DFT results

When BaRhPdSi2 (space group I-4m2) is calculated with DFT-r2SCAN, the spectral width of the hyperbolic regime is 0.00 eV and the mean interband ε″ (800–2500 nm) is 19. When Rh2AuSn4 (space group R-3m) is calculated with DFT-r2SCAN, the spectral width of the hyperbolic regime is 0.00 eV and the mean interband ε″ (800–2500 nm) is 27.